With PBEsol, we obtain for a tantalum dopant on a zirconium site in ZrTi4Co (P4/mmm) (1 out of 4) an energy of substitution of 0.3 eV.
With HSE06, we obtain for an arsenic dopant on a palladium site in TaPd2 (Immm) (1 out of 18) an energy of substitution of 0.5 eV.
With SevenNet-l3i5 (machine-learned potential), we obtain for Fe substituting for Mn in Mn3Co8Si5 (Pm-3m) (1 in 6) an energy of substitution of 0.3 eV.
With LDA, we obtain for a tin dopant on an aluminum site (site 1 of 2) in Sc3In2Al3N8 (P2/m) (1 out of 6) (remark: doubtful: it includes the strain energy of another functional's geometry) an energy of substitution of 4.2 eV.
With PET-OMat-S (machine-learned potential), we obtain for a tin dopant on a platinum site (11-fold site) in Pt2Si (P31m) (1 out of 18) (remark: doubtful: the cell's symmetry or starting geometry may have kept it from a lower structure) an energy of substitution of 1.3 eV.
Calculations on a lead dopant on a gallium site (site 2 of 2) in MnGa2O4 (I-4) (1 out of 10) with HSE06 (remark: doubtful: it includes the strain energy of another functional's geometry) yield an energy of substitution of 4.2 eV.
Calculations on Ge substituting for Sn in PdAgSn4 (P4/mmm) (1 in 16) with PBEsol yield an energy of substitution of 0.4 eV.
With GAM, we obtain for a gallium dopant on a germanium site (site 1 of 3) in MgLa2Ir3Ge4 (C222) (1 out of 12) (remark: doubtful: it includes the strain energy of another functional's geometry) an energy of substitution of 0.0 eV.
Calculations on an iridium dopant on a platinum site in RhPtSi (F-43m) (1 out of 8) with LDA yield an energy of substitution of 0.6 eV.
Calculations on a calcium dopant on a strontium site (6-fold site) in palmierite-type Sr3V2O8 (1 out of 12) with optPBE-vdW (remark: doubtful: it includes the strain energy of another functional's geometry) yield an energy of substitution of 0.4 eV.
Calculations on an iron dopant on a palladium site in Ta2PdS6 (C2/m) (1 out of 5) with r²SCAN (remark: doubtful: it includes the strain energy of another functional's geometry) yield an energy of substitution of 0.5 eV.
Calculations on a tin dopant on a phosphorus site (site 4 of 4) in RuSi4P4 (P1) (1 out of 24) with r2SCAN+SOC (remark: doubtful: it includes the strain energy of another functional's geometry) yield an energy of substitution of 3.1 eV.
Calculations on a cobalt dopant on a boron site (site 4 of 4) in β-B3Si (1 out of 48) with optPBE-vdW (remark: doubtful: it includes the strain energy of another functional's geometry) yield an energy of substitution of 2.5 eV.
Calculations on a titanium dopant on a scandium site in ScTaCr4 (F-43m) (1 out of 4) with HSE06 yield an energy of substitution of -0.9 eV.
Calculations on Ga substituting for Zn (8-fold site) in Ir2AuZn3 (C2/m) (1 in 12) with LDA (remark: doubtful: it includes the strain energy of another functional's geometry) yield an energy of substitution of -0.2 eV.
Calculations on a gold dopant on a cadmium site in CdSe (Fm-3m) (1 out of 16) with PBEsol yield an energy of substitution of 1.0 eV.